GeMoO5 (space group P21/c) was studied in r2SCAN+rVV10, where its average volume per atom equals 10.3 Å^3/atom.
Within r2SCAN+rVV10, RuSbTe₄ (space group P2/m, no. 10) (treated as non-magnetic) is found to have an average volume per atom of 28.1 Å^3/atom.
Within r2SCAN+rVV10, WSb₂Se₅ (space group P3, no. 143) is found to have an average volume per atom of 26.2 Å^3/atom.
Within r2SCAN, Ta₃V (space group Pm, no. 6) (treated as non-magnetic) is found to have an average volume per atom of 17.1 Å^3/atom.
BaMg₃Cd₂Bi₄ (space group P3̄m1, no. 164) was studied in r2SCAN+rVV10, where its average volume per atom equals 30.6 Å^3/atom.
Within r2SCAN, CoGaB (space group I4/mmm, no. 139) is found to have an average volume per atom of 10.4 Å^3/atom.
Within r2SCAN, ordered CuI₀.₇₅Br₀.₂₅ (space group Pm, no. 6) is found to have an average volume per atom of 26.7 Å^3/atom.
Within r2SCAN, BaZnAs₂O₅ (space group P3₂21, no. 154) is found to have an average volume per atom of 15.7 Å^3/atom.
Within r2SCAN, LiPaUO₆ (space group Pbcn, no. 60) is found to have an average volume per atom of 12.2 Å^3/atom.
ScNbO₃ (space group P1, no. 1) was studied in r2SCAN, where its average volume per atom equals 11.6 Å^3/atom.
Within r2SCAN+rVV10, PmP₂O₆Br (space group Pbcm, no. 57) is found to have an average volume per atom of 14.7 Å^3/atom.
Within r2SCAN, HfAlC (space group P4/nmm) is found to have an average volume per atom of 13.7 Å^3/atom.
Sc₂IrO₅ (space group P2/m, no. 10) was studied in r2SCAN, where its average volume per atom equals 11.4 Å^3/atom.
Ca₃CuFe₂O₇ (space group Pmc2₁, no. 26) was studied in r2SCAN+U, where its average volume per atom equals 12.0 Å^3/atom.
Zr3Se5 (space group P3m1) was studied in r2SCAN+rVV10, where its average volume per atom equals 24.0 Å^3/atom.
SrGe₂VO₆ (space group C2/c, no. 15) was studied in r2SCAN+U, where its average volume per atom equals 12.8 Å^3/atom.
Within r2SCAN, Li₂MnScCrO₅ (space group Cc, no. 9) is found to have an average volume per atom of 10.0 Å^3/atom.
PrThCo₂C₂ (space group P4̄m2, no. 115) was studied in r2SCAN, where its average volume per atom equals 16.9 Å^3/atom.
Within r2SCAN+rVV10, Zn₃O₂Se (space group Cmc2₁, no. 36) is found to have an average volume per atom of 14.5 Å^3/atom.
K₃SrF₅ (space group P2₁/m, no. 11) was studied in r2SCAN, where its average volume per atom equals 18.4 Å^3/atom.
Y₄B (space group R3̄m, no. 166) was studied in r2SCAN, where its average volume per atom equals 28.9 Å^3/atom.
ordered LaErMgIn₀.₅Al₀.₅ (space group Fmm2, no. 42) was studied in r2SCAN, where its average volume per atom equals 27.2 Å^3/atom.
Within r2SCAN+rVV10, LaGeNbSe₅ (space group Pnma, no. 62) is found to have an average volume per atom of 24.8 Å^3/atom.
Within HSE06, CaV₆Tc₄O₂₄ (space group R3̄, no. 148) is found to have an average volume per atom of 15.3 Å^3/atom.